First-principles data

Formula & Symmetry & System & Functional & Result \\
\hline
ordered Ba$_{0.5}$Sr$_{0.5}$Te & R3m, rhombohedral & - & LDA & hole effective mass (harmonic mean over directions) 0.346 m0 \\
NiAs-type AlAs & P63/mmc & +2% uniaxial strain along [0001] & LDA & lowest optical-branch frequency at the BZ center (negative for an imaginary mode) 150.6 1/cm \\